DFT results

With r2SCAN, we obtain for ScGeNbO6 (space group #102) a mean energy of the longitudinal polar phonons of 87 meV.
Calculations on ε-gallium telluride with r2SCAN+rVV10 and r2SCAN yield a mean energy of the longitudinal polar phonons of 24 meV.
Calculations on indium antimonate (InSbO4) (space group #14) with r2SCAN yield a mean energy of the longitudinal polar phonons of 67 meV.